DFT results

GGA-PBEsol predicts that the (10-10) surface of Zr6Al2P (P-62m) (19.5 Å film) has a DOS within ~0.2 eV of E_F of 0.903 states/eV per atom.